Formula  Symmetry  Theory  Remark  Enthalpy of formation [eV/atom]
tetragonal TiNbGa6  P4/mmm  DFT-PBEsol  -  -0.41
cubic AgSnBi  F-43m  OFR2  -  0.09
tetragonal In4AlPAs4  I-4m2  hybrid DFT (HSE06)  doubtful: it includes the strain energy of another functional's geometry  -0.40
trigonal Cu2NbAs2  P-3m1  SG4  -  -0.11